Ag2CuAl intermetallic in P3m1, (11-20)-oriented surface, 5.7-Å-thick slab by PBE (remark: doubtful: it includes the strain energy of another functional's geometry) → specific surface energy 1.05 J/m^2